Formula, Symmetry, System, Method, Remark, Result
amorphous gallium-zinc oxide (1:5 Ga:Zn), -, "O atom (bonded to 1 Ga and 3 Zn; 2.81 Å from the defect) at an O vacancy (charge +2; the missing O was bonded to 4 Zn; nearest metals Zn at 1.9 Å, Zn at 2.0 Å, Zn at 2.3 Å, Zn at 2.4 Å and Ga at 2.9 Å)", LAK on r2SCAN geometries, such values missed their lab check; a learned potential made the glass, quadrupole coupling C_Q of ¹⁷O -1.91 MHz
hafnium(IV) silicate, "I4_1/amd, tetragonal", "Co_Hf defect, charge -2, spin 3/2, about Cs symmetry, nucleus: Co with 6 O at 2.05 to 2.33 Å, part of the defect and with the most spin", DFT-HSE06, not checked against measurements, quadrupole coupling eQVzz/h of ⁵⁹Co -75.0 MHz; field-gradient asymmetry η 0.61
a Ge vacancy near the interface of SiO2 on Si0.5Ge0.5(001) strained to Si, -, "4.9 Å into the Si0.5Ge0.5 from interface 2, at a site bonded to 2 Ge + 2 Si", DFT-HSE06, one site in one model; not converged with the cell's size; this method missed its lab check, effective correlation energy U (charge 0) 0.41 eV
iridium, "Fm-3m, cubic", "randomly distributed Sb_Ir substitutional defects, 12.0 defects per 100 lattice sites", r2SCAN on PBEsol geometries, -, rough share of the projected density of states at the Fermi level (on Ir) 98 %; rough share of the projected density of states at the Fermi level (on Sb) 2 %
oxidation of the Si–Ge bond in the SiGe cluster model Si(GeH3)(OH)F-GeH3 by H2O2 in aqueous solution, -, "3 extra explicit H2O, [etchant] = 1 M, multistep oxidation pathway", ωB97M-V/SMD//B3LYP-D4, this method missed its lab check, "electronic energy of the reactant complex relative to the separated reactants -35.2 kJ/mol; electronic energy of the first transition state relative to the separated reactants (Si-O forms and H transfer) -10.4 kJ/mol; electronic energy of the intermediate relative to the separated reactants (adduct) -13.6 kJ/mol; electronic energy of the second transition state relative to the separated reactants (Ge-O forms, Si-Ge breaks, O-O breaks and H transfer) 27.6 kJ/mol; electronic energy of the product complex relative to the separated reactants -519.5 kJ/mol"
zinc-blende gallium monoarsenide, -, "Sn_Ga-V_Ga associate, charge 0, spin 1, about Cs symmetry, nucleus: Ga with 4 As at 2.44 to 2.47 Å, 4.58 Å from the atom with the most spin, mean of 2 alike", r2SCAN on HSE06 geometries, probably depends on the cell's size, net spin on the atom (in its Voronoi cell) 0.007 electrons
cubic SrTiO3 (Pm-3m) with La on 6.25% of the Sr sites (1.0×10²¹ cm⁻³), -, "periodic array of neutral dopants, at the undoped r2SCAN lattice, no spin-orbit coupling", DFT-r2SCAN, the same calculation in HSE06 missed its lab check; forms that distort the whole host were lower, theoretical change in the band gap (undoped host with as many electrons in jellium) 0.088 eV; optical effective mass (undoped host with as many electrons in jellium) 0.740 m_e; unscreened plasma energy (undoped host with as many electrons in jellium) 1.40 eV
RhSi, Pnma, Mo on Rh's site, optB86b-vdW on r2SCAN geometries, not checked against measurements, solution energy (against bulk Mo and bulk Rh) 1.87 eV
4H-carborundum, -, "Ru_i defect, total magnetic moment 0 μB for q = 0 and 1 μB for q = -1", DFT-HSE06, one charge is never the lowest (negative U), mass-weighted displacement ΔQ between the charge states (0/-1) 3.39 amu^½ Å; largest displacement of an atom between the charge states (0/-1) 0.39 Å
"initially bare Si0.5Ge0.5(100), with buckled dimers (p(2×2)), after adsorbing 6.5 Cl per nm²", -, "reaction HCl(g) → Cl(surface) + 1/2 H2(g), 1.23 nm² cell", rev-vdW-DF2//r2SCAN+rVV10, r2SCAN+rVV10 missed its lab check on metals; one random arrangement of the alloy, mean reaction energy (from zero up to this coverage) -1.39 eV
bare Ag(111), -, "ordered monolayer of the alkyne C10H18 (R-C≡CH → RCC* + ½ H2, R = octyl)", BEEF-vdW on rev-vdW-DF2 geometries, "not checked against measurements; a small difference, which magnifies errors", "reaction energy per added molecule (on going from 3.97 to 4.63 per nm², negative if favourable) -0.4 eV; reaction energy per added molecule (on going from 4.63 to 5.56 per nm², negative if favourable) -0.6 eV"
"amorphous multicomponent oxide with In, Ga and Zn cations in a mole ratio of 5:1:3", -, "O atom (bonded to 2 In and 2 Zn; 2.71 Å from the defect) at an O vacancy holding two H (charge +2; as one H on metal and a hydroxyl; the missing O was bonded to 2 In, 1 Ga and 1 Zn; nearest metals In at 2.2 Å, Zn at 2.2 Å, In at 2.3 Å, Ga at 2.3 Å and In at 3.4 Å)", DFT-r2SCAN, "not checked against measurements; a learned potential made the glass; without the cell's charged background, about 0.2 eV higher per unit of positive charge; with the core hole its sign may differ", initial-state O 1s binding-energy shift (relative to its element's mean in the defect-free film) 0.07 eV; initial-state O 1s binding-energy shift (relative to the same atom without the defect) 0.50 eV